* Hf6CN [P-31c], Pb substituting for Hf, 1 in 24: optB88-vdW electronic DOS in a window of about ±0.4 eV centered on the Fermi energy 0.654 states/eV per atom
* Zn4LaMg2 [No. 139], neutral lanthanum vacancy, supercell of 28 atoms: HISS electronic DOS in a window of about ±0.4 eV centered on the Fermi energy 0.249 states/eV per atom